DFT results

With HISS, we obtain for Hf-site Mg neighboring Hf-site Ti (Mg_{Hf}–Ti_{Hf}) in monoclinic HfO₂ (net magnetization 0 μB (q = -2), 1 μB (q = -3)) (remark: the pair isn't bound at some charges) a mass-weighted displacement ΔQ between the charge states (-2/-3) of 1.66 amu^½ Å and a largest displacement of an atom between the charge states (-2/-3) of 0.12 Å. With HSE06 hybrid DFT, we obtain for an N vacancy near the interface of Si2N2O on Si(001) (1.4 Å into the amorphous Si2N2O from interface 1, at a site bonded to 3 Si) (remark: one site in one model; one charge is only metastable; includes a wider rearrangement of the stack; this method missed its lab check; includes rebonding) a mass-weighted displacement ΔQ between the charge states (+1/-1) of 18.6 amu^½ Å. With DD-r²SCAN, we obtain for Mg on a lattice site (Mg_{C}) in cubic diamond (C) (net magnetization 1 μB (q = -1), 0 μB (q = -2)) a mass-weighted displacement ΔQ between the charge states (-1/-2) of 0.37 amu^½ Å and a largest displacement of an atom between the charge states (-1/-2) of 0.06 Å. Calculations on Si-site Hf neighboring an O interstitial defect (Hf_{Si}–Oᵢ) in beta-Si₃N₄ (net spin moment: 1 μB for charge -1, 0 μB for charge -2, metastable defect configuration for charge -1) with DD-r²SCAN (remark: one charge is never the lowest (negative U)) yield a mass-weighted displacement ΔQ between the charge states (-1/-2) of 1.34 amu^½ Å and a largest displacement of an atom between the charge states (-1/-2) of 0.12 Å.